Computed values

| compound | space group | method | enthalpy of mixing ΔH$_{mix}$ with respect to pure P43212 germanium and P43212 silicon [meV atom⁻¹] |
|---|---|---|---|
| SiGe$_{2}$ | C222$_{1}$ | r2SCAN | 20.59 |
| SiGe | P2$_{1}$ | Tersoff (force field) | 25.24 |